Computed values

nitrogen on the oxygen site with added hydrogen near the interface of a-Al2O3 on a-InGaZnO4, a-InGaZnO4 side of interface 1, d = 0.2 Å by HSE (remark: one site in one model; the passivant doesn't stay bonded at the defect; its depth differs with its charge) → total spin magnetic moment (q = +4) 0.00 Bohr magnetons
amorphous oxide with a metal composition of In:Ga:Zn = 4:2:3, O atom (bonded to 2 In and 2 Zn; 3.22 Å from the defect) at interstitial H (charge +1; as a hydroxyl; nearest metals In at 2.6 Å, In at 2.7 Å, In at 2.8 Å, In at 2.9 Å and Ga at 3.1 Å) by r²SCAN (remark: such values missed their lab check; a learned potential made the glass) → ¹⁷O quadrupole coupling constant (C_Q) 1.66 MHz, asymmetry parameter of the nuclear quadrupole interaction 0.22